Calculated properties

DFT-HSE06 run on K2PbCl4 (C2/m), ε_biax = +1.6% in the (001) plane, all other strains zero finished: calculated energy band gap = 4.30 eV
MACE-MPA-0 (machine-learned potential) run on MnAl2SnO6 (R3) finished: Voigt–Reuss–Hill shear modulus = 83.29 GPa, aggregate Young's modulus Y (VRH) = 216.9 GPa, elastic constant C11 = 348.8 GPa, elastic constant C12 = 165.3 GPa, elastic constant C13 = 95.60 GPa, elastic constant C33 = 266.7 GPa
MACE-MPA-0 (machine-learned potential) run on Zr12Cu3Ni (I4/mmm) finished: enthalpy of formation = -0.12 eV/atom
DFT-r2SCAN run on KMgPO4 (P2_1/c) finished: calculated energy band gap = 5.38 eV
vdW-DF-C09 run on Au2MnF6 (C2/m) finished: DOS within ~0.2 eV of E_F = 0.123 states/eV per atom, spin polarization near the Fermi level = 46.80 %, highest spin magnetic moment among all atomic sites = 2.860 Bohr magnetons
HSE06+D3 run on AuAsS (Pca21), +1.5% biaxial strain in the (001) plane finished: lattice parameter a = 8.156 Å, unit cell dimension b = 5.887 Å, c-axis lattice parameter = 5.616 Å, theoretical density = 7.487 g/cc, mean nearest-neighbour distance = 2.310 Å, shortest As–neighbor distance in the first coordination shell = 2.259 Å
SevenNet-0+D3(BJ) (machine-learned potential) run on CaY2ZrO6 (R3), strained +2.25% in shear between [0001] and [11-20] finished: total energy per atom referenced to zero strain = 1.283 meV/atom, σ_shear = 1.288 GPa
MN15-L run on Cu5Co7 (P3m1) finished: calculated energy band gap = 0.00 eV